Calculated properties

According to HSE06 on r2SCAN+rVV10 geometries, the MoSSe/MoSSe bilayer (AbA BcB, bottom layer Se-Mo-S, top layer S-Mo-Se, both read upward) (stacking listed bottom to top, anions in uppercase) (remark: not checked against measurements) has a computed Eg of 1.42 eV.
According to PBEsol, polar o-phase ZrO2 (Pca2_1) doped with Al on 6.25% of cation sites, with 1.56% of the O sites vacant for charge compensation and a further 3.12% vacant uncompensated (relaxed lattice parameters and positions (zero stress), one Zr30Al2O61 SQS, no configurational averaging) (remark: not checked against measurements) has a computed Eg (counting any defect levels) of 0.74 eV.
At the HSE06 on r2SCAN+rVV10 geometries level, a 5-layer stack of WS2 in AbA CaC AbA BcB CbC stacking (sites lettered from the bottom, anions in capitals) (remark: not checked against measurements) shows a computed Eg of 1.66 eV.
At the HSE06 on r2SCAN+rVV10 geometries level, polar orthorhombic (Pca21) ZrO2 with Ti on 6.25% of the cation sites ((111) film at +2% biaxial strain, one quasi-random Zr30Ti2O64 cell, uniform polarization reversal through the tetragonal structure) shows a computed Eg (at the transition state) of 4.81 eV.
At the HSE06 on r2SCAN+rVV10 geometries level, halite-type AlN with indium replacing 16.7% of the host cations (relaxed lattice parameters and positions (zero stress), one Al40In8N48 SQS, no configurational averaging) (remark: this method missed its lab check) shows a computed Eg (counting any defect levels) of 4.88 eV.
According to LDA, t-phase ZrO2 (space group P42/nmc) with 12.5 cation% In and 12.5 cation% Ta (relaxed lattice parameters and positions (zero stress), one Zr24In4Ta4O64 SQS, no configurational averaging) (remark: not checked against measurements) has a computed Eg (counting any defect levels) of 3.65 eV.
At the r2SCAN+rVV10 level, GaN:Mg,Ti (12.5 and 12.5 cat%, respectively), layered hexagonal structure with the layers fixed flat (relaxed lattice parameters and positions (zero stress), one Ga36Mg6Ti6N48 SQS, no configurational averaging) (remark: the same calculation in HSE06 missed its lab check) shows a computed Eg (counting any defect levels) of 1.70 eV.
According to HSE06 on r2SCAN+rVV10 geometries, layered hexagonal Al0.67Sc0.33N (layers constrained to be planar) co-doped with 2.08% Be on the cation sublattice and 2.08% O on the anion sublattice (relaxed lattice parameters and positions (zero stress), one Al31Sc16BeN47O SQS, no configurational averaging) (remark: this method missed its lab check) has a computed Eg (counting any defect levels) of 2.75 eV.